Computed values

Formula & Symmetry & Theory & Result \\
\hline
monoclinic Zn₃Rb₂O₄ & C2/c, No. 15 & r²SCAN & C46 8.7 GPa \\
orthorhombic AlSrBa₂Ge₂ & Ibam, No. 72 & r²SCAN & average Bader charge of Ba 1.04 e; average Bader charge of Sr 1.18 e; average Bader charge of Al 1.21 e; average Bader charge of Ge -2.24 e \\
cubic AlFeV₆ & Pm3̄, No. 200 & r²SCAN & density of electronic states at εF 0.62 per eV per atom \\
orthorhombic InCo₂Mg₂ & Immm, No. 71 & r²SCAN & heat of formation 0.13 eV/atom \\